DFT results

GGA-PBEsol gives the (100) surface of CePdAl3 in I4mm (4.3 Å film) a surface energy per unit area of 1.52 J m-2.

HSE06 predicts that a (110) slab of BaMg in #123 (12.2 Å slab) (remark: doubtful: it includes the strain energy of another functional's geometry) has a surface energy per unit area of 0.42 J m-2.

HISS predicts that a (10-10) slab of CoAl6Ge2 in #189 (11.5 Å slab) (remark: doubtful: it includes the strain energy of another functional's geometry) has a surface energy per unit area of 0.84 J m-2.

SevenNet-0 (machine-learned potential) predicts that a (100) slab of TiV2Mn in #71 (4.4 Å slab) has a surface energy per unit area of 2.79 J m-2.